Calculated properties

| Formula | Symmetry | Theory | Result |
|---|---|---|---|
| LiPb<sub>2</sub>BiO<sub>4</sub> (lithium lead bismuth oxide) | #59 | hybrid DFT (HSE06) | theoretical band gap 2.63 eV |
| RuI<sub>3</sub> (ruthenium iodide) | #148 | r²SCAN+rVV10 | sizes of spin moments (with spin-orbit coupling, Ru) 0.56 μB; net spin moment (with spin-orbit coupling) 0.90 μB per formula unit |
| TiNi15Zn4 | P4/mmm | r²SCAN+SOC | magnetic anisotropy constant -0.011 MJ/m³; magnetic anisotropy energy -0.0011 meV per magnetic atom; spin magnetisation 0.31 T |
| NbPtSi | P-62m | DFT (r2SCAN) | resistivity times mean free path along worst axis 22.6 ×10⁻¹⁶ Ω m² |